First-principles data

| compound | symmetry | case | observed | method | remark | result |
|---|---|---|---|---|---|---|
| InAl2As2Bi | P3m1 | - | - | LDA | - | density of states N(E) averaged over approximately EF ± 0.2 eV 0.178 states/eV per atom; isotropic shear modulus μ (Hill approximation) 23.31 GPa; Young's modulus (Voigt–Reuss–Hill average) 61.18 GPa; c11 86.26 GPa; c12 37.34 GPa; c13 34.82 GPa |
| WN2 | P-6m2 | +2% uniaxial strain along [1-100], other dimensions held | - | optB88-vdW | - | energy relative to the unstrained structure 6.722 meV per atom; uniaxial tensile stress (negative in compression) 10.92 GPa |
| Zn2SnMgO4 | P-42m, tetragonal | uniaxial strain ε = +0.8% along [001] | - | HSE06@PBE | doubtful: the step to a band edge, which was taken from another method's bands, may not hold here | calculated band gap 1.48 eV |
| AuPd | R-3m, rhombohedral | (0001) plane strained biaxially by +2.4% | - | PBEsol | - | lattice strain Δd/d0 of the (0001) planes -2.320 % |
| MnTe | I-4m2, tetragonal | - | MnTe (NiAs type, P63/mmc): optical gap 1.3 eV (bulk, p-d transition) | HSE06 | - | calculated band gap 2.71 eV |
| zinc-blende ZnS | - | uniaxial strain ε = -1% along [110] | unstrained ZnS (β, F-43m): band gap 3.6 eV (0 K) | GW (G0W0 from PBE) | - | calculated min. direct gap 3.108 eV |
| Al2In2P3As | R3m, rhombohedral | (0001) plane strained biaxially by -2.4% | - | GFN1-xTB (tight binding) | - | energy relative to the unstrained structure 11.27 meV per atom; mean in-plane normal stress in the tension-positive convention -3.259 GPa |
| ZnMgSiGeO6 | R3, rhombohedral | (0001) plane strained biaxially by +1.5% | - | rigid-ion Morse (force field) | - | energy relative to the unstrained structure 6.414 meV per atom; mean in-plane normal stress in the tension-positive convention 7.117 GPa |